Calculated properties

Formula & System & Functional & Remark & Solution energy (taking up rutile SnO2 and giving off monoclinic ZrO2) [eV per Sn] \\
\hline
polar o-phase (Pca21) ZrO$_2$ (001) film with 6 layers of metal ions and vacuum on both sides & polar axis ∥ c, per 1×2 cell (53 Å²): 2 adsorbed OH⁻ (+P face), 2 adsorbed H⁺ (−P face), 1 Sn_Zr (outermost cation layer, −P face) & PBEsol on r²SCAN+rVV10 geometries & not checked against measurements & 0.127 \\